DFT results

Q: What does PBE0-D3(BJ)//ωB97X-D3(BJ) give for the gas-phase dissociative ionization e⁻ + RuH2F2 → RuH2F + F⁺ + 2 e⁻ (remark: not checked against measurements; a species has a lower, rearranged form)?
A: The 0 K thermochemical threshold energy is 22.24 eV.

Q: What does r2SCAN+rVV10 give for a 5-layer stack of WSe2 in AbA BcB CaC AbA BaB stacking (sites lettered from the bottom, anions in capitals)?
A: The interlayer spacing between layers 1 and 2 from the bottom (nearest atomic planes) is 3.277 Å, the interlayer spacing between layers 2 and 3 from the bottom (nearest atomic planes) is 3.270 Å, the interlayer spacing between layers 3 and 4 from the bottom (nearest atomic planes) is 3.270 Å and the interlayer spacing between layers 4 and 5 from the bottom (nearest atomic planes) is 3.264 Å.

Q: What does r2SCAN-D4//ωB97X-D3(BJ) give for gaseous Se(OH)(OMe) (name: hydroxo(methoxo)selenium) (remark: not checked against measurements)?
A: The IP_vert is 8.72 eV, the ionization energy (adiabatic) is 8.28 eV, the EA_adiab is 0.93 eV and the negative-ion vertical detachment energy is 2.46 eV.

Task: estimate the HSE06//r2SCAN+rVV10 result for the reaction OH(surface) + 1/2 F2(g) → F(surface) + 1/2 O2(g) + 1/2 H2(g) on Si0.5Ge0.5(100), with OH on each dimer's Si and H on its Ge, on alternate sides of the row, after replacing 1.6 OH per nm² by F (1.23 nm² surface cell) (remark: r2SCAN+rVV10 missed its lab check on metals; one random arrangement of the alloy).
Answer: avg. reaction energy, zero to current coverage -0.71 eV

Task: estimate the LDA result for wurtzite AlN with Ca on 18.8% of the cation sites and compensating vacancies on 6.25% of the N sites (zero stress, one Al39Ca9N45 special quasirandom structure (SQS)) (remark: the same calculation in r2SCAN+rVV10 missed its lab check).
Answer: optical dielectric constant normal to the c-axis 5.16 and ε∞ (E ∥ c) 5.41

Task: estimate the r2SCAN on HSE06 geometries result for Fe on Ga's site next to a vacancy of N in wurtzite GaN in P63mc (charge +2, spin 2, about Cs symmetry, nucleus: Ga with 4 N at 1.94 to 1.97 Å, 3.03 Å from the atom with the most spin, mean of 2 alike).
Answer: e²qQ/h for ⁶⁹Ga 6.56 MHz and ∫(ρ↑ − ρ↓) dV over the atom's Voronoi cell 0.008 electrons

Task: estimate the r2SCAN on PBEsol geometries result for randomly placed Si atoms on Ta sites in TaSi2 in P6222 (5.8 per 100 lattice sites, or 17% of the Ta sites) (remark: many defects may have changed form on relaxing).
Answer: approximate relative contribution of tantalum to the PDOS at EF 71 % and approximate relative contribution of silicon to the PDOS at EF 29 %

Q: What does LAK on r2SCAN geometries give for a Zn atom (bonded to 4 O; 3.41 Å from the defect) at an O vacancy holding one H (charge -1; as H on metal; the missing O was bonded to 2 In and 1 Zn; nearest metals Zn at 1.8 Å, In at 2.1 Å, In at 2.3 Å, In at 3.3 Å and In at 3.4 Å) in a-In–Ga–Zn–O with cation ratio In:Ga:Zn = 2:1:3 (remark: such values missed their lab check; a learned potential made the glass; metals trap two of the electrons, and in HSE06 such forms are almost never as stable as charge +1; includes a lasting rearrangement of the glass)?
A: The ⁶⁷Zn quadrupole coupling constant (C_Q) is 21.2 MHz.

Task: estimate the ωB97M-V//PBE0-D3(BJ) result for the gas-phase reaction Al(dmap)(CH3)2 → Al(dmap)(CH3) + CH3 (dmap: 1-dimethylamino-2-propoxide) (remark: not checked against measurements).
Answer: ΔrH(298 K) 378.2 kJ/mol

Q: What does r2SCAN+rVV10 give for P21/c Hf0.5Zr0.5O2 with 6.25% of the cations replaced by Ge (zero stress, one Hf15Zr15Ge2O64 special quasirandom structure (SQS))?
A: The Ge effective coordination number is 5.6, the mean bond length around Ge is 1.925 Å, the Hf effective coordination number is 6.6, the mean bond length around Hf is 2.121 Å, the Zr effective coordination number is 6.5 and the mean bond length around Zr is 2.129 Å.

Q: What does r2SCAN on r2SCAN+rVV10 geometries give for a surface Ru atom (bonded to 9 Ru, and to Cl of the adsorbate; level with the adsorbate-free surface's top heavy atom; one of 4 alike) beside intact adsorbed MoO2Cl2 on pristine ruthenium (0001) substrate (at a coverage of 0.99/nm²) (remark: partly dissociated, with a bond stretched by over 18%; at best metastable, as a reacted form is lower)?
A: The Bader effective charge of ruthenium in the ground state is 0.06 e and the Ru Bader charge (core-hole state, incl. hole charge) is -0.21 e.

Task: estimate the rev-vdW-DF2//r2SCAN+rVV10 result for the reaction Ge2H6(g) + Cl* → GeH3* + GeH3Cl(g) (exchange with a surface group; the two bonds swap partners) at a surface Si atom on Cl-covered Si(110) (1.25 nm² cell) (remark: not checked against measurements; includes the strain of a crowded layer).
Answer: ΔE_ads before reaction (negative if bound) -0.25 eV and reaction energy ΔE, separated reactants → separated products 0.13 eV

Task: estimate the r2SCAN+rVV10 result for hydroxyl-terminated m-HfO2 (-111), 2.3 terminal plus 2.3 bridging OH per nm², at a HF coverage of 1.5 per nm² (1.31 nm² surface cell) (remark: from a provisional projection).
Answer: mean ICOHP per H-O bond, added H with 1 O neighbors -8.64 eV and average covalent bond order ICOBI between H and O for newly added H bonded to 1 O 0.70

Q: What does HSE06 give for H at an interstitial site in a-Ga2O3 (180-atom cell, configuration 6, Fermi energy at the conduction band edge, ½H2 reference) (remark: a learned potential made the glass; not checked against measurements; includes a lasting rearrangement of the glass)?
A: The formation energy of the charge -1 defect at its most stable site as an OH group with two electrons trapped alongside is -0.15 eV.

Q: What does r2SCAN-D4//ωB97X-D3(BJ) give for the NF2 + Cl⁻ channel of DEA to gaseous NF2Cl (remark: not checked against measurements)?
A: The 0 K thermochemical threshold energy is -2.13 eV.

Q: What does r2SCAN give for an O atom (bonded to 4 Zn; 3.94 Å from the defect) at an O vacancy (charge 0; the missing O was bonded to 4 Zn; nearest metals Zn at 1.5 Å, Zn at 1.7 Å, Zn at 2.0 Å, Zn at 2.1 Å and Zn at 2.8 Å) in amorphous ternary oxide containing gallium and zinc in a mole ratio of 1 to 5 (remark: not checked against measurements; a learned potential made the glass; with the core hole its sign may differ)?
A: The ΔEB(O 1s, initial state) with respect to the pristine-film O average is -0.12 eV and the initial-state O 1s core-level binding energy shift relative to the same atom in the defect-free structure is 0.01 eV.